HgCu₂SiTe₄ (space group Pnma) / r²SCAN+rVV10 / ρ_calc 6.50 g/cm3 / signed distance to the hull of all other phases (positive above) 32 meV/atom / crystal binding energy relative to isolated atoms 3.08 eV per atom; vs lab value: HgCu2SiTe4 (tetragonal, I-42m): density 6.5416 g/cm³ (calculated from X-ray cell)
Ga₆Mg₃As₈ (space group P3m1) / r²SCAN / ρ_calc 4.73 g/cm3 / crystal binding energy relative to isolated atoms 3.14 eV per atom
ReWO₆ (space group P4/mmm) / r²SCAN / ρ_calc 7.22 g/cm3 / signed distance to the hull of all other phases (positive above) 30 meV/atom / crystal binding energy relative to isolated atoms 6.08 eV per atom / DOS at the Fermi level 0.17 per eV per atom
Al₂ReLi (space group P4/mmm) / r²SCAN / ρ_calc 7.11 g/cm3 / crystal binding energy relative to isolated atoms 4.26 eV per atom / DOS at the Fermi level 0.39 per eV per atom
C₅O₁₀BCl₃ (space group R3) / r²SCAN+rVV10 / ρ_calc 1.64 g/cm3 / crystal binding energy relative to isolated atoms 5.38 eV per atom
BiLa₇O₁₂ (space group Pa3̄) / r²SCAN+rVV10 / ρ_calc 6.30 g/cm3 / signed distance to the hull of all other phases (positive above) 42 meV/atom / crystal binding energy relative to isolated atoms 6.72 eV per atom
InTi₄C₃ (space group P6₃/mmc) / r²SCAN / ρ_calc 5.65 g/cm3 / signed distance to the hull of all other phases (positive above) 1 meV/atom / crystal binding energy relative to isolated atoms 6.41 eV per atom / DOS at the Fermi level 0.26 per eV per atom
V2WO8 (space group Cmcm) / r²SCAN+rVV10 / ρ_calc 4.93 g/cm3 / signed distance to the hull of all other phases (positive above) 139 meV/atom / crystal binding energy relative to isolated atoms 6.04 eV per atom
Nb29Se6S4 (space group C2/m) / r²SCAN / ρ_calc 7.40 g/cm3 / signed distance to the hull of all other phases (positive above) 20 meV/atom / crystal binding energy relative to isolated atoms 5.99 eV per atom / DOS at the Fermi level 0.66 per eV per atom
Ac₂NaSbO₆ (space group P2₁/c) / r²SCAN / ρ_calc 7.96 g/cm3 / signed distance to the hull of all other phases (positive above) -53 meV/atom / crystal binding energy relative to isolated atoms 5.59 eV per atom
Pd₃Tl₂Se₄ (space group Fmmm) / r²SCAN+rVV10 / ρ_calc 8.11 g/cm3 / signed distance to the hull of all other phases (positive above) 14 meV/atom / crystal binding energy relative to isolated atoms 3.61 eV per atom
SnONH (space group R3m) / r²SCAN+rVV10 / ρ_calc 5.49 g/cm3 / signed distance to the hull of all other phases (positive above) 52 meV/atom / crystal binding energy relative to isolated atoms 4.14 eV per atom